solid Y(C11H20NO2)3 (C11H20NO2 has SMILES COCCN=C(C)C=C([O-])C(C)(C)C), molecular crystal, P-1 symmetry, primitive-cell Z = 2, hypothetical structure with the Er analogue as template / rev-vdW-DF2 / average Y–O bond length: 2.283 Å / average Y–N bond length: 2.475 Å / shortest intermolecular carbon–hydrogen contact distance: 2.71 Å / minimum intermolecular H–H distance: 2.24 Å / shortest intermolecular oxygen–hydrogen contact distance: 2.59 Å